Q: What does DFT (PBE) give for a V_Se⁰ center (site 1 of 5) in a sheet of Sn3SSe5 (calculated in a cell of 27 atoms)?
A: The CBM depth below vacuum is 4.94 eV.

Q: What does DFT (PBE) give for a Sn_Si⁰ center (site 2 of 2) in Mg4ZrSnSi2N8 (space group P1) (calculated in a cell of 32 atoms)?
A: The calculated max. energy gap near EF is 2.192 eV and the calculated HOMO-LUMO gap is 2.192 eV.

Q: What does r2SCAN meta-GGA give for the Heusler MnNi2Sb(110) surface (4.2 Å thick film)?
A: The near-Fermi-level density of states (DOS, window half-width ≈ 0.2 eV) is 0.611 states/eV per atom, the spin polarization P close to the Fermi level is -50.72 % and the max. atomic spin moment ms is 4.056 μB.

Q: What does MACE-MPA-0 (machine-learned potential) give for the ordered Ta0.5Nb0.5P(010) surface (space group Pmm2) (5.0 Å thick film)?
A: The γ_surf is 2.42 J/m2.

Task: estimate the DFT (PBE) result for the ordered CuGa0.5Al0.5O2(11-20) surface (space group P-3m1) (4.4 Å thick film).
Answer: calculated smallest direct gap 0.792 eV

Q: What does r2SCAN meta-GGA give for an As_P center (next to 3 Ru and 6 Zr) in h-zirconium ruthenium phosphide (space group P-62m) (16.7% As doping)?
A: The lattice constant a is 6.489 Å, the c-axis length is 3.806 Å, the average bond length at the dopant site (9 nearest neighbors) is 2.694 Å and the lattice volume change on a per-atom basis is 1.269 %.

Q: What does PBE+D3(BJ) give for Hf2ZrS2Se4 (space group Cm)?
A: The average spacing between neighboring layers is 5.974 Å.

Task: estimate the WC result for a N_P⁰ center in Al4N3P (space group Pm) (+1.5% biaxial strain in the (001) plane of the ordered structure, 32-atom supercell, referenced to the pure elements) (remark: doubtful: it includes the strain energy of another functional's geometry).
Answer: formation energy -2.47 eV

Q: What does DFT (PBE) give for LaYGa2O6 (space group R32) (remark: doubtful: the cell and its end members may not have kept one structure)?
A: The energy of mixing ΔE_mix (reference states: LaGaO3 and YGaO3, both in space group R-3c) is 9.274 meV atom⁻¹.

Task: estimate the PET-MAD-S 1.6+D3(BJ) (machine-learned potential) result for a sheet of SnPtS2Se2 (space group Pm) (2 layers).
Answer: cleavage energy 0.39 J/m2

Q: What does DFT (PBE) give for ordered Mg0.5Cd0.5SnO3 (space group R3)?
A: The lattice constant a is 5.455 Å and the c-axis length is 14.64 Å.

Task: estimate the PBE+D4 result for the CdZn2S2Se(100) surface (space group Imm2) (8.0 Å thick film).
Answer: VBM depth below vacuum 5.86 eV